{"formula": "ordered Ga0.6Al0.4As0.6Sb0.4(010)", "sg": "Cm, No. 8", "case": "slab thickness = 6.2 Å", "xc": "DFT (PBEsol)", "surface formation energy [J m-2]": 0.68}